Calculated properties

At the DFT-r2SCAN level, Rb$_2$NiAs$_2$ in #63 shows a volumetric mass density of 4.18 g/cm^3, a signed distance to the hull of all other phases (positive above) of 179 meV atom⁻¹, an atomization energy per atom of 2.72 eV atom⁻¹ and an electronic density of states at the Fermi level N(E$_F$) of 0.55 per eV per atom.
In the lab, CrSi2 (P6222) shows a density of 4910 kg/m³ (C40). According to DFT-r2SCAN, C40 chromium disilicide has a volumetric mass density of 5.17 g/cm^3, a signed distance to the hull of all other phases (positive above) of 21 meV atom⁻¹ and an atomization energy per atom of 4.52 eV atom⁻¹.
At the DFT-PBE level, MoCrCo2B6 in Amm2 shows a volumetric mass density of 6.80 g/cm^3, a signed distance to the hull of all other phases (positive above) of 48 meV atom⁻¹, an atomization energy per atom of 6.17 eV atom⁻¹ and an electronic density of states at the Fermi level N(E$_F$) of 0.34 per eV per atom.
At the DFT-r2SCAN level, Be$_4$GaNTe$_4$ in #82 shows a volumetric mass density of 5.27 g/cm^3, a signed distance to the hull of all other phases (positive above) of 151 meV atom⁻¹ and an atomization energy per atom of 3.68 eV atom⁻¹.
At the DFT-r2SCAN level, Rh$_2$Se$_3$ in #60 shows a volumetric mass density of 8.02 g/cm^3, a signed distance to the hull of all other phases (positive above) of -11 meV atom⁻¹, an atomization energy per atom of 4.20 eV atom⁻¹ and an electronic density of states at the Fermi level N(E$_F$) of 0.06 per eV per atom.
According to DFT-PBE, CuNb$_2$BS$_2$ in #160 (spin-restricted) has a volumetric mass density of 5.96 g/cm^3, an atomization energy per atom of 5.70 eV atom⁻¹ and an electronic density of states at the Fermi level N(E$_F$) of 0.13 per eV per atom.
According to DFT-r2SCAN, BaP$_2$N$_4$ in #46 has a volumetric mass density of 4.55 g/cm^3 and an atomization energy per atom of 5.04 eV atom⁻¹.
At the r2SCAN+U level, Na$_2$Ni$_3$O$_6$ in #8 shows a volumetric mass density of 4.61 g/cm^3 and a signed distance to the hull of all other phases (positive above) of 13 meV atom⁻¹.
According to DFT-r2SCAN, Na$_2$CdS$_2$ in #2 has a volumetric mass density of 3.18 g/cm^3 and an atomization energy per atom of 2.83 eV atom⁻¹.
As measured, LiMgN (antifluorite type) has a density of 2.41 g/cm³. At the DFT-r2SCAN level, lithium magnesium nitride in #82 shows a volumetric mass density of 2.43 g/cm^3, a signed distance to the hull of all other phases (positive above) of 23 meV atom⁻¹ and an atomization energy per atom of 3.45 eV atom⁻¹.
According to DFT-r2SCAN, K$_3$Pt$_4$Au$_2$ in #74 has a volumetric mass density of 11.74 g/cm^3, a signed distance to the hull of all other phases (positive above) of 3 meV atom⁻¹, an atomization energy per atom of 3.88 eV atom⁻¹ and an electronic density of states at the Fermi level N(E$_F$) of 0.27 per eV per atom.
Measurements on NaHF2 (R-3m) find a density of 2.14 g/cm³. According to DFT-PBE, sodium hydrogen fluoride in #166 has a volumetric mass density of 2.06 g/cm^3, a signed distance to the hull of all other phases (positive above) of -53 meV atom⁻¹ and an atomization energy per atom of 3.67 eV atom⁻¹.